DFT results

| Crystal | Space group | Case | Method | Remark | Result |
|---|---|---|---|---|---|
| Ce2Ir3PdSi4 | P-4m2 | - | PBEsol+U | - | near-Fermi-level density of states (DOS, window half-width ≈ 0.2 eV) 1.044 states/eV per atom; spin polarization near EF 12.93 %; largest local spin magnetic moment μ_spin 0.302 Bohr magnetons |
| HgHF | P4/nmm | - | LDA | - | near-Fermi-level density of states (DOS, window half-width ≈ 0.2 eV) 0.183 states/eV per atom |
| SrPtCuGa2 | P4/nmm | +0.5% biaxial strain in the (001) plane | HSE06 | doubtful | near-Fermi-level density of states (DOS, window half-width ≈ 0.2 eV) 0.390 states/eV per atom |
| YPtMn | Pmma | on the lattice of YNiMn | WC | - | near-Fermi-level density of states (DOS, window half-width ≈ 0.2 eV) 0.717 states/eV per atom |